## the third intermediate in the aqueous cleavage of the Si-N bond of SiF3-NHSi(NH2)3 (a cluster model of silicon nitride) by HF2⁻, 3 further explicit waters, etchant at 1 mol/L, associative path; at this point: adduct
ωB97M-V/SMD//B3LYP-D4 results
Wiberg bond index of the Si–N bond to the leaving group: 0.42
IAO atomic charge at the Si centre: 1.99 e
IAO partial charge of the leaving nitrogen atom: -0.94 e